First-principles data

compound; case; theory; remark; C-C distance in the transition state (breaking bond) [Å]; magnitude of the transition state's imaginary frequency (rigid slab) [cm-1]; net Bader charge on the adsorbate in the transition state [e]; zero-point correction to the forward barrier [eV]
C2H2* → 2 CH* reaction on the mixed aluminum/cobalt-terminated CoAl(110) carrying 4.4 AlCl nm⁻²; periodic surface cell of 0.91 square nanometres; rev-vdW-DF2; the barrier may be too high, as the path starts above the reactants' lowest state; 2.12; 300; -1.98; -0.07
dissociation of adsorbed CHCHCCHC to adsorbed CHCCHC and CH on Si-terminated HfSi(210) (lattice constants b < c < a); -; rev-vdW-DF2; -; 2.55; 102; -3.55; -0.12
decomposition of adsorbed CHCCHCHCHC to adsorbed CCHCHCHC and adsorbed CH on the Pt(111) surface; -; rev-vdW-DF2; -; 1.91; 490; -0.37; -0.09
reaction CH2C* → CH2* + C* on Al-terminated D023-ZrAl3(110); -; rev-vdW-DF2; -; 2.17; 463; -3.14; -0.09